Computed values

Formula  Case  Theory  Remark  Result
clean (0001) surface of ruthenium  reaction [C6H8]H* + RuO4 → [C6H8]ORuO2(OH)* at a full inhibitor layer of 1-hexyne (bound by BuCCH → C6H9* + ½ H2; 6.3 per nm²), 1.57 nm² supercell  r²SCAN+rVV10  not checked against measurements; an unconfirmed saddle; the adsorbed precursor is ionized, so this holds only at about one per cell  reaction barrier from the adsorbed state 1.30 eV
amorphous HfO<sub>2</sub> surface bearing 6.7 OH groups per nm²  reaction Ge2H6 → Ge2H5* + H* (with the H going to the surface's O), 1.19 nm² slab cell, gas phase at 10 Pa  transition-state theory on rev-vdW-DF2//r²SCAN+rVV10  this method missed its lab check on sticking probabilities; one patch of a glass that a learned potential made; other bonds change too; the product can fall back, so it assumes a further step that takes 1 s; with estimated vibrations  log10 of the site-normalized net reaction rate in s⁻¹ at 150 °C, with competing channels neglected -12.5; log10 of the site-normalized net reaction rate in s⁻¹ at 250 °C, with competing channels neglected -12.7; log10 of the site-normalized net reaction rate in s⁻¹ at 350 °C, with competing channels neglected -12.7; log10 of the site-normalized net reaction rate in s⁻¹ at 450 °C, with competing channels neglected -12.8
TiN(100) (clean surface)  reaction MoCl5 → MoCl4* + Cl* at a full inhibitor layer of CF3C2H4SH (bound by CF3C2H4SH → C3H4SF3* + ½ H2; 5.6 per nm²), less one molecule per cell,, 1.78 nm² slab cell, gas phase at 10 Pa  transition-state theory on r²SCAN+rVV10  not checked against measurements; a product has no bond to the surface, and might desorb; its electronic state is in doubt; the product can fall back, so it assumes a further step that takes 1 s; with estimated vibrations  log10 of the site-normalized net reaction rate in s⁻¹ at 250 °C, with competing channels neglected -7.1; log10 of the site-normalized net reaction rate in s⁻¹ at 400 °C, with competing channels neglected -6.5; log10 of the site-normalized net reaction rate in s⁻¹ at 550 °C, with competing channels neglected -7.9
methylated amorphous SiO2 (a model of SiOCH), with 2.8 Si-CH3 and 1.4 OH per nm²  trihydrido(trimethylamine)aluminium adsorbed on a full inhibitor layer of (dimethylamino)trimethylsilane (bound by SiMe3(NMe2) + H* → SiC3H9* + C2H7N; 0.7 per nm²), 1.45 nm² cell  ωB97M-V//r²SCAN+rVV10  not checked against measurements; one patch of a glass that a learned potential made; the slab may have a lower form  adsorption energy of the intact molecule, negative when bound -0.59 eV